Calculated properties

According to r2SCAN-L, Pd3W (space group I4/mmm, #139) has a mean density of states in a window of roughly ±0.2 eV centred on EF of 0.665 states/eV per atom and a mean carrier speed at the Fermi energy of 3.927 10⁵ m/s.
At the DFT-LDA level, CoTeY3 (space group P21/m, #11) (remark: doubtful: it includes the strain energy of another functional's geometry) shows a formation energy of -0.70 eV per atom.